Computed values

H2 adsorbed on a full inhibitor layer of butylphosphonic acid (bound by BuPO3H2 + OH* → PC4H10O3* + H2O; 4.5 per nm²) on monoclinic ZrO2(-111), hydroxylated (4.5 bridging OH per nm²) (1.33 nm² supercell) was studied in r²SCAN+rVV10 (remark: the reference surface relaxed to a lower form), where its minimum adsorbate–surface H–H distance equals 2.65 Å and its Q_Bader(adsorbate) equals 0.00 e.

N on O's site in amorphous Ga2O3 (at an O site originally bonded to Ga at 1.82 Å, Ga at 1.84 Å, Ga at 1.89 Å) was studied in r2SCAN (remark: a learned potential made the glass; not checked against measurements, and a related check on crystals missed; the RPA puts such levels lower in energy; one site in one model), where its (+1/−1) charge transition level below the CBM equals 0.99 eV.

Within HSE06 (relaxed in HSE06), O_i defect in amorphous In-Ga oxide, cation ratio In:Ga = 1:1 (site-averaged, EF at the CBM, relative to ½O2) (remark: a learned potential made the glass; not checked against measurements, and a related check on crystals missed) is found to have a formation energy in charge state 0 of 1.10 eV, a formation energy in charge state -1 of 0.48 eV and a formation energy in charge state -2 of -0.82 eV.

Within rev-vdW-DF2 with HSE06 band edges, a Si-on-Mo substitution in 2H-molybdenum(IV) telluride [No. 194] (Δμi = 0 for all elements, relative to the elemental phases) (remark: not checked against measurements) is found to have a midgap formation energy of 2.66 eV and a favoured charge state with the Fermi energy at the middle of the band gap of -1 e.

S migration by the interstitial mechanism in C [Fd-3m] (path: the lowest for long-range travel, charge 0) was studied in r2SCAN (remark: this method missed its lab check), where its migration volume (positive if pressure raises the barrier) equals 1.3 Å³, its lowest slope of migration energy vs. tensile biaxial strain in the (001) plane among hop orientations equals -103 meV/%, its biaxial strain sensitivity of the activation energy for migration, (001) plane, tension positive, signed maximum over orientations equals -50 meV/%, its (∂Em/∂ε)_min over orientations, uniaxial stress along [110], tension positive equals -248 meV/% and its largest (most positive) strain coefficient of the migration energy among orientations, under uniaxial tension along [110] equals 199 meV/%.

Within ωB97X-D3(BJ), gaseous ClF3⁻ (doublet, anion of: chlorine trifluoride) is found to have a vibrational wavenumber in the harmonic approximation (mode 1 out of 6, lowest first) of 138 cm^-1, a vibrational wavenumber in the harmonic approximation (mode 2 out of 6, lowest first) of 236 cm^-1, a vibrational wavenumber in the harmonic approximation (mode 3 out of 6, lowest first) of 322 cm^-1, a vibrational wavenumber in the harmonic approximation (mode 4 out of 6, lowest first) of 370 cm^-1, a vibrational wavenumber in the harmonic approximation (mode 5 out of 6, lowest first) of 488 cm^-1 and a vibrational wavenumber in the harmonic approximation (mode 6 out of 6, lowest first) of 538 cm^-1.

Within rev-vdW-DF2 on r²SCAN+rVV10 geometries, the reaction S-S + HF → S-F + H-S of one molecule with one S-S bond in amorphous-phase GeS2 (at one 2.05 Å bond picked as typical, with the attacked S bonded to 1 S and 1 Ge, and the leaving S to 2 S at an angle of 107° to the bond) (remark: the same calculation in r2SCAN+rVV10 missed its lab check on reaction energies; a learned potential made the glass) is found to have a reaction energy relative to the gas-phase molecule and the pristine glass (negative = exothermic) of 1.23 eV.

Within dielectric-dependent range-separated hybrid r²SCAN, sulfur atom replacing gallium in a free-standing GaS monolayer (remark: such values missed their lab check) is found to have a (+1/0) charge transition level above the VBM of 1.07 eV, a (+1/0) charge transition level below the CBM of 3.22 eV, a CTL (+1/0) w.r.t. vacuum of -6.26 eV, a (0/−1) charge transition level above the VBM of 1.73 eV, a (0/−1) charge transition level below the CBM of 2.56 eV and a CTL (0/-1) w.r.t. vacuum of -5.60 eV.

Within ωB97M-V//ωB97X-D3(BJ), the gas-phase ion-pair formation e⁻ + BMe(NH2) → BMe⁺ + NH2⁻ + e⁻ (remark: not checked against measurements) is found to have a thermochemical threshold at 0 K of 12.61 eV.

Within r²SCAN on r²SCAN+rVV10 geometries, one CO molecule in densified vitreous SiO2 (bottleneck of one cell, ring = 7 Si + 7 O, d(bottleneck center–nearest atom) = 2.03 Å in the unperturbed host, guest–host d_min = 2.41 Å for C···O) (remark: not checked against measurements; the glass is a bond-switching model) is found to have an Ea for permeation (highest transition state on the easiest route through the glass vs. the free gas) of 2.16 eV and an energy barrier for diffusion along the easiest path through the glass (highest point minus lowest-energy site) of 1.96 eV.

Within PBE0-D3(BJ), gaseous Ti(NMe2)4(NH3) is found to have a shortest Ti–N bond distance between the central atom and a ligand of 1.885 Å, a maximum Ti-N distance between the central atom and its ligands of 3.786 Å, an IAO net atomic charge on the central titanium atom of 1.32 e and a net Bader charge on the Ti center of 2.12 e.

Within ωB97X-D3(BJ), gaseous GaMe(NiPr2) (name: (diisopropylamido)(methyl)gallium) is found to have a zero point energy (ZPE) of 6.307 eV.